DFT results

[r²SCAN] indium zinc oxide (amorphous, 1 In per 1 Zn), hydroxyl's H at interstitial H (charge +1) (remark: such values missed their lab check, which had only other elements; a learned potential made the glass; some sites aren't minima in HSE06; some sites include a lasting rearrangement of the glass): magnitude of the ²H NQCC C_Q, 28-site average = 0.215 MHz, lower end of the range of ²H C_Q magnitudes at 28 sites = 0.087 MHz, ²H C_Q magnitude (max. of 28 sites) = 0.295 MHz, 1σ dispersion in the magnitude of C_Q (e²qQ/h) for ²H over 28 sites = 0.056 MHz, unsigned quadrupolar coupling C_Q of the ²H nucleus, average of the 9 sites where its oxygen atom has bonds to 2 In and 1 Zn = 0.206 MHz, mean magnitude of the nuclear quadrupole coupling constant C_Q of ²H over the 8 sites whose O is bonded to 3 In = 0.212 MHz
[r²SCAN+rVV10] bilayer of SnSSe (S-Sn-Se from the bottom) in AbC BcA stacking, bottom-up stacking notation, uppercase anions (remark: not checked against measurements): relative energy with respect to AbC AbC stacking = 12.70 meV per unit cell, potential step (top vacuum minus bottom vacuum) = 574.9 mV, net number of electrons transferred per unit area from the lower layer to the upper layer = 0.94 ×10¹² cm⁻²
[rev-vdW-DF2] reaction Zr(CH3CH(CH2)CH3)F3* → Zr(CH3C(CH2)CH3)F3* + H* on Al-terminated D023-ZrAl3(110) (remark: the barrier may be too low, as DFT didn't follow the whole path): carbon-hydrogen distance in the activated complex (bond being broken) = 1.50 Å, ν‡ (magnitude of the imaginary frequency, fixed slab) = 551 cm⁻¹, net Bader charge of the adsorbate at the transition state = -1.39 e, zero-point energy contribution to the forward activation barrier = -0.14 eV
[r²SCAN with HSE06 band edges + a polaron self-interaction correction] cubic scandium oxide, Li incorporated on the Sc sublattice, at the 8a Wyckoff position with 6 O nearest neighbours, average distance 2.12 Å (remark: such peaks were too low in GaN): free-to-bound emission peak (radiative electron capture, initial q = -1) = 3.25 eV
[PBE0-D3(BJ)//ωB97X-D3(BJ)] gas-phase dissociative ionization e⁻ + Hf(OMe)3(OSiMe3) → Hf(OMe)2(OSiMe3)⁺ (rearranged) + OCH3 + 2 e⁻ (remark: not checked against measurements): 0 K thermochemical threshold energy = 10.51 eV
[TASK] substitutional N at the C site near the interface between SiO2 and the polar faces of 4H-SiC, 4H-SiC(0001)/SiO2, Si face, interface 1, 6.4 Å inside the SiC, site coordination 4 Si (remark: one site in one model; shallow levels aren't counted): charge state of lowest formation energy for E_F from E_v to E_c of 4H-SiC = 1 e
[HSE06 (relaxed in HSE06)] interstitial O in amorphous In-Ga-Zn oxide (In:Ga:Zn = 2:1:1), at a site where it rests at charge 0 as a peroxide ion, with O bonded to Ga at 2.01 Å, In at 2.18 Å, and O bonded to In at 2.20 Å, In at 2.21 Å, In at 2.60 Å (remark: a learned potential made the glass; not checked against measurements, and a related check on crystals missed; the RPA puts such levels lower in energy; one site in one model; includes a lasting rearrangement of the glass): (0/2-) defect level below the bottom of the conduction band = 0.85 eV
[HISS] O_i in amorphous Ga2O3, site where the 0 charge state forms a peroxide anion, each O coordinated to two Ga, at 1.95 and 1.97 Å for one O and 1.91 and 2.03 Å for the other (remark: a learned potential made the glass; not checked against measurements, and a related check on crystals missed; a single hole may be bound too weakly; one site in one model; includes a lasting rearrangement of the glass): defect correlation energy U_eff = -0.96 eV
[r²SCAN] amorphous In-Zn oxide (In:Zn = 1:5), Zn atom (bonded to 4 O; 3.81 Å from the defect) at interstitial H (charge -1; as H on metal; nearest metals Zn at 1.7 Å, Zn at 1.8 Å, Zn at 2.2 Å, Zn at 2.7 Å and Zn at 2.7 Å) (remark: such values missed their lab check; a learned potential made the glass; usually not the lowest form at this charge): ⁶⁷Zn NMR quadrupolar coupling parameter C_Q = 17.3 MHz, electric field gradient asymmetry parameter = 0.05
[LAK with a full core hole on r²SCAN geometries] indium gallium oxide (amorphous, 1 In per 5 Ga), O atom (neighbours Ga at 1.86 Å (which has 4 O), Ga at 1.92 Å (5 O), In at 2.12 Å (5 O); 3.59 Å from the defect) at an O vacancy (charge 0; the missing O was bonded to 1 In and 2 Ga; nearest metals Ga at 1.5 Å, In at 1.8 Å, Ga at 2.3 Å, Ga at 3.2 Å and Ga at 3.4 Å), 1 eV broadening, energies calibrated against the measured ZnO peak (remark: not checked against measurements; a learned potential made the glass): O K-edge σ_abs at peak 1 of 3 = 0.90 Mb, oxygen K-edge photoabsorption cross section at peak 2 of 3 = 0.93 Mb, O K-edge NEXAFS cross section at the 3rd of 3 maxima = 0.44 Mb
[DD-RSH-CAM] stibnite antimony trisulfide, vanadium incorporated on the Sb sublattice, 4c Wyckoff site, 5 S neighbors, mean distance 2.70 Å (remark: a further charge may be stable; this method missed its lab check): most positive stable charge state = 0.00 e
[RPBE on r²SCAN+rVV10 geometries] a shorted capacitor of wurtzite Al0.67Sc0.33N (0001) between Ti-ended TiN(111) electrodes, 8 cation planes thick, ordered alloy with zigzag chains of the rarer cation, rock-salt TiN strained to fit the film, single domain, with Y in place of all the outermost cations at its top interface, polarized away from the top interface (remark: not checked against measurements; the electrode is strained by up to 5.6%; carriers spilled into the film in r2SCAN+rVV10, so barriers and fields reflect a pinned band edge, not the interface): Φ_n(top interface) − Φ_n(stoichiometric top interface) = -1.32 eV
[HSE06 on r²SCAN geometries] gallium zinc oxide (amorphous, 1 Ga per 1 Zn), O atom (bonded to 1 Ga and 3 Zn at 1.83 to 2.09 Å), pristine, quenched model 6 (remark: such values missed their lab check; a learned potential made the glass): nuclear quadrupole coupling constant C_Q of ¹⁷O = -3.50 MHz
[harmonic transition-state theory on r²SCAN+rVV10//rev-vdW-DF2] the reaction AlHI* → AlI* + H* on Al/Cu-terminated θ-CuAl2(101) (remark: the same calculation in rev-vdW-DF2 missed its lab check on barriers; the saddle has no imaginary mode on a rigid slab): log10 of the forward rate constant in s⁻¹ at 200 °C = 9.8, log10 of the forward rate constant in s⁻¹ at 300 °C = 10.3, log10 of the forward rate constant in s⁻¹ at 400 °C = 10.6, base-10 logarithm of the per-site reverse rate constant in s⁻¹ at 300 °C and unit coverages = 7.1
[LAK on r²SCAN geometries] a-InGaZnO (In:Ga:Zn = 2:1:3), O atom (of a hydroxyl; neighbours Zn at 2.06 Å (which has 4 O), In at 2.08 Å (5 O), Zn at 2.26 Å (5 O); H at 1.039 Å; 1.04 Å from the defect) at an O vacancy holding two H (charge +2; as one H on metal and a hydroxyl; the missing O was bonded to 3 In and 1 Zn; nearest metals In at 2.0 Å, Zn at 2.3 Å, In at 2.4 Å, In at 2.8 Å and Zn at 2.8 Å) (remark: such values missed their lab check; a learned potential made the glass): nuclear quadrupole coupling constant C_Q of ¹⁷O = 3.63 MHz, electric field gradient asymmetry parameter = 0.52
[PBEsol with spin-orbit coupling] monolayer NbOF2 in the NbOI2 structure, energy-minimized from a polar starting model (remark: not checked against measurements; another form is lower than the polar one): valence band maximum relative to the vacuum above (at X) = -6.047 eV, Y-point conduction-band minimum (CBM) measured from the upper-surface vacuum level = -5.811 eV